formula & space group & system & functional & surface energy [J/m²] \\
\hline
RhRuSr$_{2}$Si$_{2}$ & P$\bar{4}$m2 & (001) facet, Sr-terminated, with Si beneath & r²SCAN & 0.28 \\
YPO4 & P21/c & (001) surface, ending in O over 2 O & r²SCAN & 0.76 \\
SrSbSe$_{2}$F & P4/nmm & (100) facet, SrSbSe$_{2}$F-terminated, with SrSbSe$_{2}$F beneath & r2SCAN+rVV10 & 0.55 \\
MoTi$_{3}$N$_{4}$ & Pm$\bar{3}$m & (110) facet, terminated by half a layer of Ti$_{2}$N$_{2}$, with TiMoN$_{2}$ beneath & r²SCAN & 2.06 \\
HZO & P$\bar{1}$ & (1$\bar{1}$1) facet, O-terminated, with O and O beneath & r²SCAN & 1.21 \\
tetragonal AgIn$_{2}$AsTe$_{2}$ & I$\bar{4}$m2, No. 119 & (0 0 1) slab, terminated by a half layer of Ag, with Te beneath & r2SCAN+rVV10 & 0.32 \\
scheelite-type calcium molybdate & I4$_{1}$/a & (101) facet, O-terminated, with O, Mo and O beneath & r²SCAN & 0.80 \\
lutetium thiophosphate & P2$_{1}$/c & (100) facet, S-terminated, with S and S beneath & r2SCAN+rVV10 & 0.13 \\
calcium pyroniobate & Cmc2$_{1}$ & (110) facet, O-terminated, with Nb and O beneath & r²SCAN & 1.04 \\
Ti$_{2}$Mg$_{2}$BaO$_{7}$ & Imm2 & (100) facet, Ti2Mg2BaO7-terminated, with Ti2Mg2BaO7 beneath & r²SCAN & 0.95 \\
Ti$_{4}$HfN$_{4}$ & I4/m & (101) facet, Ti-terminated, with N and Ti beneath & r²SCAN & 2.47 \\
CuHf$_{4}$Si$_{4}$ & C2/m & (001) facet, terminated by half a layer of Cu, with HfSi beneath & r²SCAN & 2.00 \\
IrTbSi & Pnma & (100) facet, terminated by half a layer of Tb, with Ir, Si, Si, Ir, 2 Tb and Ir beneath & r²SCAN & 1.66 \\
MgGaN & P4/nmm & (110) surface, ending in MgGaN over MgGaN & r²SCAN & 0.65 \\
VSc$_{6}$O$_{12}$ & R$\bar{3}$ & (14$\bar{5}$0) facet, terminated by 2 O, with Sc$_{6}$VO$_{8}$ beneath & r²SCAN & 1.01 \\
BaC4O4 & I4/mcm & (310) surface, ending in O (out of CO2) over half a plane of Ba, CO (out of CO2) and C & r²SCAN & 0.53 \\
Ag6PtF12 & R-3 & (10-11) surface, ending in F over AgF & r²SCAN & 0.36 \\
CuCaP$_{2}$O$_{7}$ & P2$_{1}$/c & (001) facet, O-terminated, with Ca beneath & r²SCAN & 0.83 \\
pentaniobium trisilicide & P6$_{3}$/mcm & (10$\bar{1}$1) facet, terminated by half a layer of Nb, with Si beneath & r²SCAN & 2.35 \\
Ga$_{4}$PdNi$_{3}$Y$_{2}$ & P$\bar{4}$m2 & (112) facet, NiGa-terminated, with Y$_{2}$NiPdGa$_{2}$ beneath & r²SCAN & 1.33 \\
LaMg4Co & Pmma & (100) surface, ending in half a plane of LaMgCo over Mg & r²SCAN & 0.84 \\
TlAgTe & Pnma & (001) surface, ending in Tl over Te & r2SCAN+rVV10 & 0.45 \\
VSbO$_{5}$ & C2/c & (11$\bar{1}$) facet, terminated by half a layer of Sb, with O beneath & r²SCAN & 0.99 \\
rhombohedral gadolinium oxyfluoride & - & (10$\bar{1}$1) facet, F-terminated, with Gd beneath & r²SCAN & 1.05 \\